First-principles data

Compound & System & Method & Remark & ∂E$_{m}$/∂ε$_{biax}$ in the (001) plane, tensile strain positive [meV/%] & Smallest signed change in migration barrier per unit tensile strain over all orientations, uniaxial stress along [100] [meV/%] & Largest (most positive) strain coefficient of the migration energy among orientations, under uniaxial tension along [100] [meV/%] \\
\hline
hexagonal GaN & chromium interstitial migration, path: the lowest for long-range travel within one plane, charge +3 & PBEsol & the supercell may bias an open shell's anisotropy; not checked against measurements & -24 & -41 & 30 \\